With DFT-r2SCAN, we obtain for Ni at the coincidence-site interface formed by Ru(0001) and WC-structure TaN(0001) with N termination (lowest-energy site, one solute atom per 1.01 nm², 16:13 surface unit cell match, twist angle 13.9°, TaN strain 2.2% and 2.2%) (remark: an idealized interface, with no sites tried inside the TaN) a nearest N neighbour distance from the Ni solute of 2.04 Å, a nearest Ru neighbour distance from the Ni solute of 2.57 Å, an atoms-in-molecules (AIM) charge of the Ni solute atom of 0.27 e, a local magnetic moment of the Ni solute from Hirshfeld analysis of 0.00 Bohr magnetons and a Voronoi cell volume of the Ni solute of 12.7 Å³.